Calculated properties

Calculations on a surface O atom (bonded to H and 2 Hf; 0.1 Å above the adsorbate-free surface's top heavy atom) beside reacted benzotriazole (split into C6H4N3 (on Hf) and H (on O)) on bare m-HfO2(-111) surface (areal coverage of 0.76 per square nanometer) with r2SCAN on r2SCAN+rVV10 geometries (remark: other products may be lower) yield a Bader effective charge of oxygen in the ground state of -1.29 e and an atoms-in-molecules (AIM) charge on O with the core vacancy present and its charge counted of -0.96 e. With transition-state theory on ωB97M-V//r2SCAN+rVV10, we obtain for the reaction Co(CO)3(NO) → Co(CO)2(NO)* + CO (neutral ligand's displacement) on α-cristobalite SiO2(101) with 4.9 single silanols per nm² (1.63 nm² cell) (remark: not checked against measurements; its electronic state is in doubt) a log10 k_ads→TS (k in s⁻¹) at 300 °C of 4.7 and a log10 k_ads→TS (k in s⁻¹) at 400 °C of 6.0.